DFT results

Si dangling bond back-bonded to three N atoms near the interface of Si3N4 on the polar faces of GaN, 5.1 Å into the amorphous Si3N4 from interface 2, the N face, (000-1), of GaN against Si3N4, total charge 0, reaction: among the atoms of Si-H + NH3, a step that breaks Si-H, Si-H and N-H and forms Si-H, Si-H and H-N | HISS (remark: one path at one site in one model; a more direct path may be much lower; not checked against measurements) | saddle-point energy measured from the neutral passivated site and a gas-phase NH3 molecule at infinite separation 2.53 eV